DFT results

MS-B86bl predicts that N substituting for O (site 6 of 8) in MgCd2ZnO4 in Cm (12.5% N) has a net μ_spin per cell of 1 μ_B and a highest spin magnetic moment among all atomic sites of 0.516 μ_B.
PBEsol gives a substitutional Pb impurity at the Ir site (Pb_Ir) in IrKCs2F6 in Fm-3m (1 in 4) a net μ_spin per cell of 1 μ_B.
rVV10 predicts that a neutral missing S atom (v_S) (site 5 of 6) in WTa3S6Te2 in P1 (24-atom cell) has a N(E) within ~0.4 eV of E_F of 0.542 states/eV per atom.
EAM (force field) gives NiPt3Fe2 in P4/mmm a cell volume per atom of 13 A^3/atom.
r²SCAN predicts that a substitutional Ge impurity at the Si site (Ge_Si) in NiCu4Si2S7 in P1 (1 in 4) (remark: doubtful: it includes the strain energy of another functional's geometry) has a substitutional energy of 0.8 eV.
r2SCAN+rVV10 gives Mn3Ir2Pt10Ga in Pmm2 (close pair) a N(E) within ~0.4 eV of E_F of 0.664 states/eV per atom, a DOS spin polarization near E_F of 19.75 %, a net μ_spin per cell of 12.8 μ_B and a highest spin magnetic moment among all atomic sites of 4.122 μ_B.
r²SCAN predicts that a substitutional Ga impurity at the Si site (Ga_Si) in RhLa2Si3 in P6/mmm (1 in 12) has a lattice constant a of 8.334 angstrom, a lattice parameter c of 4.353 angstrom, a ⟨d_NN⟩ (dopant site, 3-fold coordination) of 2.448 angstrom and a ΔV_atom/V_atom of 0.576 %.
r²SCAN gives a neutral missing Si atom (v_Si) (site 3 of 3) in NiScSi3 in Cmmm (50-atom cell, from the pure elements) a formation energy E_f of 2.3 eV.
r²SCAN predicts that a neutral missing Au atom (v_Au) in Zn3AuBa2 in Fmmm (36-atom cell, from the pure elements) has a formation energy E_f of 1.8 eV.
LDA predicts that Zn3CuPd2Hf3 in P-62m (remark: doubtful: it includes the strain energy of another functional's geometry) has a formation energy of -0.5 eV/atom.
r²SCAN predicts that a substitutional Mo impurity at the Nb site (Mo_Nb) in NiNb2 in I4/mcm (1 in 16) has a substitutional energy of 0.4 eV.
MS-B86bl predicts that a Zn4CdS4Se(100) slab in I-4m2 (7.8 Å film) (remark: doubtful: it includes the strain energy of another functional's geometry) has a surface energy σ of 0.3 J/m^2.
PBEsol gives a neutral P vacancy in Nb4ZnC2P in P-6m2 (32-atom cell, from the pure elements) a formation energy E_f of 3.1 eV.
HISS predicts that a neutral In-on-Al antisite defect (In_Al) in AlIn3As4 in P3m1 (32-atom cell) has a computed largest gap near E_F of 1.155 eV and a computed energy of the lowest unoccupied state relative to the highest occupied state of 1.155 eV.
SevenNet-l3i5 (machine-learned potential) gives the neutral Bi self-interstitial (Bi_i) in Bi5S8 in F-43m (26-atom cell, Bi-rich) a formation energy E_f of -1.1 eV.
r²SCAN predicts that Ca3AsP2 in P-62m has a lattice constant a of 7.724 angstrom and a lattice parameter c of 5.781 angstrom.